DFT results

- TaMo3Se6Te2 [Cm, No. 8]: r2SCAN+D3(BJ) shortest bond length from Mo to its first coordination sphere 2.531 Å, d_max from Mo to its first coordination shell 2.726 Å